Q: What does SOGGA11 give for a Fe-on-Mo substitution (next to 2 S and 4 Te) in monoclinic Mo3S2Te6Ti (Pm) (1 in 6)?
A: The electronic DOS in a window of about ±0.4 eV centered on the Fermi energy is 0.533 states/eV per atom, the spin polarisation of the electronic states near the Fermi level is 8.66 %, the net spin magnetisation per cell is 1.644 μ_B and the maximum site-projected spin moment is 1.707 μ_B.

Q: What does r²SCAN+D3(BJ)-ATM give for a Cu-on-Au substitution in orthorhombic AlAuTa2 (Immm) (1 in 9)?
A: The electronic DOS in a window of about ±0.4 eV centered on the Fermi energy is 0.549 states/eV per atom.

Task: estimate the DFT (r2SCAN) result for HfZrSbAs (P-6m2).
Answer: electronic DOS in a window of about ±0.4 eV centered on the Fermi energy 0.298 states/eV per atom

Q: What does DFT-LDA give for a neutral Bi monovacancy in monoclinic Bi2CoTi4 (C2/c) (28-atom cell)?
A: The electronic DOS in a window of about ±0.4 eV centered on the Fermi energy is 1.166 states/eV per atom.

Q: What does HSEsol give for a Zr-on-Pt substitution in orthorhombic PtSi (12.5% Zr)?
A: The electronic DOS in a window of about ±0.4 eV centered on the Fermi energy is 0.264 states/eV per atom.

Q: What does rVV10 give for a Pt-on-Ge substitution in beta-Ge2Mo (I4/mmm) (1 in 18)?
A: The electronic DOS in a window of about ±0.4 eV centered on the Fermi energy is 0.410 states/eV per atom.

Task: estimate the DFT (PBEsol) result for an Ag-on-Ti substitution in tetragonal Al2Co4NbTi (P-4m2) (1 in 4).
Answer: electronic DOS in a window of about ±0.4 eV centered on the Fermi energy 0.776 states/eV per atom

Q: What does rMS-RPBEl give for a Mg-on-Si substitution (site 5 of 6) in triclinic CSi3 (P-1) (1 in 24)?
A: The electronic DOS in a window of about ±0.4 eV centered on the Fermi energy is 0.143 states/eV per atom.

Task: estimate the DFT (PBEsol) result for tetragonal Nb14SnV (P4/mmm).
Answer: electronic DOS in a window of about ±0.4 eV centered on the Fermi energy 1.144 states/eV per atom

Q: What does DFT (PBEsol) give for a neutral Al monovacancy in tetragonal Ag2AlInPd2Zr2 (P-4m2) (32-atom cell)?
A: The electronic DOS in a window of about ±0.4 eV centered on the Fermi energy is 0.476 states/eV per atom.

Q: What does DFT (PBEsol) give for a neutral Sc-on-Ni antisite defect (site 2 of 2) in triclinic Ni2ScZn10 (P-1) (26-atom cell)?
A: The electronic DOS in a window of about ±0.4 eV centered on the Fermi energy is 0.404 states/eV per atom.

Task: estimate the LDA (VWN) result for A15 Mo3Sn (Pm-3n).
Answer: electronic DOS in a window of about ±0.4 eV centered on the Fermi energy 0.592 states/eV per atom

Q: What does DFT (PBEsol) give for tetragonal Al3CuRu2 (P4/mmm) (remark: doubtful: the average over energy may be far from the value at the Fermi level itself, and can even change the other way)?
A: The electronic DOS in a window of about ±0.4 eV centered on the Fermi energy is 0.406 states/eV per atom.

Task: estimate the HISS result for a Zn-on-Ni substitution in tetragonal HfNiSi2 (P4/nmm) (1 in 8).
Answer: electronic DOS in a window of about ±0.4 eV centered on the Fermi energy 0.385 states/eV per atom

Q: What does r²SCAN+SOC give for a neutral Ge monovacancy in monoclinic Ge2PS3Sc6 (C2/m) (36-atom cell)?
A: The electronic DOS in a window of about ±0.4 eV centered on the Fermi energy is 0.305 states/eV per atom.

Q: What does DFT (PBEsol) give for neutral interstitial Nb in tetragonal NbSi2TaY2 (P-4m2) (24-atom cell)?
A: The electronic DOS in a window of about ±0.4 eV centered on the Fermi energy is 0.736 states/eV per atom.

Task: estimate the DFT (PBEsol) result for a Zn-on-Zr substitution in tetragonal SiZr2 (I4/mcm) (1 in 16).
Answer: electronic DOS in a window of about ±0.4 eV centered on the Fermi energy 0.653 states/eV per atom

Q: What does DFT (r2SCAN) give for a neutral P-on-N antisite (site 5 of 7) in Ga6Al2N7P (P3m1) (48-atom cell)?
A: The electronic DOS in a window of about ±0.4 eV centered on the Fermi energy is 0.055 states/eV per atom.

Task: estimate the DFT (PBEsol) result for a neutral Ti-on-Pt antisite in TiIrPt2 (P4/mmm) (32-atom cell).
Answer: electronic DOS in a window of about ±0.4 eV centered on the Fermi energy 0.533 states/eV per atom

Q: What does HISS give for BaSi2 (P6/mmm)?
A: The electronic DOS in a window of about ±0.4 eV centered on the Fermi energy is 0.448 states/eV per atom.

Q: What does SOGGA give for rhombohedral N5NbTi3Zr (R3m)?
A: The electronic DOS in a window of about ±0.4 eV centered on the Fermi energy is 0.411 states/eV per atom.

Q: What does r²SCAN+rVV10 give for a Ni-on-Cu substitution in tetragonal CuIr2Ti (P4/mmm) (1 in 8)?
A: The electronic DOS in a window of about ±0.4 eV centered on the Fermi energy is 0.702 states/eV per atom.

Task: estimate the DFT (r2SCAN) result for a Ga-on-Cr substitution in cubic CrCu3Se4 (P-43m) (1 in 4).
Answer: electronic DOS in a window of about ±0.4 eV centered on the Fermi energy 0.554 states/eV per atom, spin polarisation of the electronic states near the Fermi level 22.30 %, net spin magnetisation per cell 2.331 μ_B and maximum site-projected spin moment 1.788 μ_B

Task: estimate the DFT (PBEsol) result for a P-on-S substitution in cubic CoSSe (P213) (1 in 8).
Answer: electronic DOS in a window of about ±0.4 eV centered on the Fermi energy 0.685 states/eV per atom